{"compound": "elementary step BH₂* + * → BH* + H* on Ir(111)", "method": "rev-vdW-DF2", "breaking B-H bond distance at the TS [angstrom]": 1.44, "TS imaginary mode frequency with a frozen slab (absolute value) [1/cm]": 467, "net Bader charge on the adsorbate in the activated complex [e]": 0.16, "zero-point energy correction to the forward activation energy [eV]": -0.02}
{"compound": "elementary step BH₂Cl* + * → BHCl* + H* on Co(0001)", "method": "rev-vdW-DF2", "breaking B-H bond distance at the TS [angstrom]": 1.73, "TS imaginary mode frequency with a frozen slab (absolute value) [1/cm]": 602, "net Bader charge on the adsorbate in the activated complex [e]": -0.37, "zero-point energy correction to the forward activation energy [eV]": -0.11}